First-principles data

DFT-PBEsol run on Hf2SiGeO8 [I-4, no. 82] (remark: doubtful) finished: directionally averaged hole effective mass (harmonic mean) = 1.422 m_e
DFT-PBEsol run on In3GaSb4 [R3m] (remark: without LO-TO splitting) finished: highest-frequency Γ mode without LO–TO splitting = 203 cm⁻¹